Simulation summary

AlB2-type BaGa2 (space group P6/mmm, hexagonal) by DFT (PBEsol) -> DOS within ~0.4 eV of EF 0.617 states/eV per atom
TiNiAl5 (space group P4/mmm, tetragonal), substitutional Ag impurity at the Ni site (AgNi), 1 of 4 replaced by hybrid DFT (HSE06) -> DOS within ~0.4 eV of EF 0.379 states/eV per atom
TaCo7 (space group Fm-3m, cubic), substitutional Mo impurity at the Ta site (MoTa), 1 of 4 replaced by DFT (PBEsol) -> DOS within ~0.4 eV of EF 1.188 states/eV per atom, spin polarisation of the electronic states near the Fermi level -38.85 %, maximum site-projected spin moment 1.814 μB
In6GaAs7 (space group I-4m2), neutral Li interstitial, 28-atom cell by SOGGA -> calculated energy gap between occupied and unoccupied states 0.000 eV
SrZnBiSb (space group C2/m, monoclinic), neutral vacancy on the Zn sublattice (VZn), vs. pure elements, 32 atoms/cell by DFT (r2SCAN) -> defect formation enthalpy ΔHf 0.27 eV
RuIrCo3 (space group Imm2, orthorhombic), (010) slab, thickness t = 3.5 Å by hybrid DFT (HSE06) (remark: doubtful: the cells may be in different spin or electronic states, so their differences needn't come from the stated change) -> DOS within ~0.2 eV of EF 0.433 states/eV per atom, spin polarisation of the electronic states near the Fermi level 2.44 %, maximum site-projected spin moment 2.149 μB
Ba2Pd3Ga4Sn (space group C222, orthorhombic), substitutional La impurity at the Ba site (LaBa), 1 of 6 replaced by DFT (PBEsol) -> substitutional energy -0.64 eV
A15 Cr3Si, substitutional Ta impurity at the Cr site (TaCr), 1 of 24 replaced by DFT (PBEsol) -> substitutional energy 0.65 eV
H6SeSBr2 (space group R3m, rhombohedral) by DFT (LDA) (remark: doubtful: it relaxed to a cell whose proportions differ from the given one's by over 8%) -> mean atomic volume 14.3 Å3/atom
HfSn2S2Se4, neutral vacancy on the S sublattice (VS) in a sheet, 27-atom supercell by DFT (PBEsol) -> calculated maximum gap around the Fermi energy 0.427 eV, calculated energy gap between occupied and unoccupied states 0.427 eV
Na2FeBr4 (space group Cmmm, orthorhombic) by DFT (r2SCAN) -> E_f -1.43 eV per atom
B2 CoGa (space group Pm-3m, cubic), substitutional In impurity at the Ga site (InGa), 1 of 16 replaced by DFT (PBEsol) -> DOS within ~0.4 eV of EF 0.633 states/eV per atom
Nb2Mo2S3Se5 (space group P3m1, trigonal), substitutional Ta impurity at the Nb site (TaNb) (site 2 of 2), 1 of 6 replaced by GFN1-xTB (tight binding) (remark: doubtful: it relaxed to a cell whose proportions differ from the given one's by over 8%) -> DOS within ~0.4 eV of EF 0.580 states/eV per atom
HfVGaN (space group P-3m1, trigonal), neutral vacancy on the N sublattice (v_N) (next to 6 V), 32-atom supercell by PBEsol+DMFT -> max. long-lived d moment (PM state) 0.277 μB, largest instantaneous d-electron local moment 1.862 μB
LaTaN2O (space group Pbcm, orthorhombic), (010) slab, thickness t = 11.2 Å by DFT (PBEsol) -> surface energy per unit area 1.40 J m-2
ZrICl (space group C2/m), sheet, 1 layer by HSE06+D3 -> conduction band minimum below the vacuum level 3.30 eV
InGa6AlN8 (space group P3m1, trigonal), neutral vacancy on the N sublattice (VN) (site 3 of 8), vs. pure elements, 48 atoms/cell by r2SCAN+D3(BJ)-ATM -> defect formation enthalpy ΔHf 4.21 eV
InSiS3, neutral In vacancy in a sheet, 30-atom cell by DFT (PBEsol) -> calculated maximum gap around the Fermi energy 0.828 eV, calculated energy gap between occupied and unoccupied states 0.000 eV
Y6As5S (space group C2/m, monoclinic), neutral vacancy on the Y sublattice (VY) (site 1 of 2), 36-atom supercell by HISS -> DOS within ~0.4 eV of EF 0.052 states/eV per atom
BaPt2Ga2 (space group P4/nmm) by MACE-MPA-0 (machine-learned potential) -> lowest optical phonon frequency at Γ (imaginary shown as negative) 37.39 cm^-1
Co3Ag (space group P-6m2) by EAM (force field) -> Hill-averaged shear modulus GH 51.39 GPa, Hill-averaged Young's modulus 138.8 GPa, elastic modulus C11 224.0 GPa, elastic modulus C12 133.2 GPa, elastic modulus C13 105.1 GPa, elastic modulus C33 257.7 GPa
Sc6C2PSe3 (space group P-1) by HISS -> DOS within ~0.4 eV of EF 0.183 states/eV per atom
Fr2NbSeBr5 (space group I4mm, tetragonal), neutral Br on the Nb site (BrNb), vs. pure elements, 36 atoms/cell by DFT (r2SCAN) -> defect formation enthalpy ΔHf 7.65 eV
SnGeSi10 (space group Pmm2, orthorhombic), substitutional As impurity at the Si site (AsSi) (site 7 of 10), 1 of 20 replaced by hybrid DFT (HSE06) -> calculated maximum gap around the Fermi energy 0.353 eV, calculated energy gap between occupied and unoccupied states 0.000 eV